When Mg₂Ga₂Se₅ (Imm2, no. 44) is calculated with r2SCAN, the ⟨ħω_LO⟩ is 32 meV.